compound; symmetry; method; remark; result
KBiPo2; R-3m; r²SCAN+rVV10; -; "unsigned quadrupole coupling constant (QCC) of Bi 6.80 MHz; highest Bi NQR frequency 1.13 MHz; electric field gradient Vzz at Po -9.37 ×10²¹ V/m²; EFG asymmetry parameter η at the Po site 0.00"
MoNa2O6Se; P2_13; r2SCAN; -; enthalpy of formation -1.8 eV per atom
NdEr3S6; P21/m; HSE06; 4f levels left out; computed Eg 1.8 eV
YCoRuP2; I-4m2; r2SCAN; -; "electric field gradient Vzz at Ru -0.82 ×10²¹ V/m²; EFG asymmetry parameter η at the Ru site 0.00; unsigned quadrupole coupling constant (QCC) of Ru 9.09 MHz; highest Ru NQR frequency 2.73 MHz; electric field gradient Vzz at P 4.82 ×10²¹ V/m²; EFG asymmetry parameter η at the P site 0.26"
Ag8BiZn4; I4/mmm; r2SCAN; -; "spectral width of the indefinite-permittivity range 0.00 eV; avg. Im ε_inter for λ from 800 to 2500 nm 47"
Br2Ca6FN3; P-3m1; r²SCAN shifted to the HSE06 gap; -; "refractive index for 589 nm light polarised normal to the c axis 2.17; refractive index along the c axis at 589 nm 2.20"
EuPd3S4; Pm-3n; r2SCAN; -; "average QTAIM charge of Eu 1.67 e; average QTAIM charge of Pd 0.34 e; average QTAIM charge of S -0.67 e"
Ag2CsTaTe4; Ama2; r²SCAN+rVV10; -; V/N 35 A^3/atom